Computed values

According to PBEsol on HSE06 geometries, interstitial oxygen adjacent to interstitial oxygen (O_i–O_i) in monoclinic ZrO2 (charge +1, spin 1/2, about C1 symmetry, nucleus: Zr with 8 O at 2.05 to 2.83 Å, 2.83 Å from the atom with the most spin) (remark: the isotropic part is numerically unsure by about 3 MHz; the isotropic part lacks core polarization) has an isotropic component of the ⁹¹Zr hyperfine tensor of -5.00 MHz.